## the reaction O3* → O2* + O* on Rh(211) precovered with 1.7 hfac per nm², 1.78 nm² cell, hfac: hexafluoroacetylacetonate
harmonic transition-state theory on RPBE//rev-vdW-DF2 results
remark: the layer has a lower arrangement that the search missed; the search may have missed a lower arrangement of the layer
log10 of the backward rate constant in s⁻¹ (300 °C, per site at unit coverages): -7.2
log10 of the reaction probability per collision from the gas (300 °C, if the layer doesn't block it): 0.0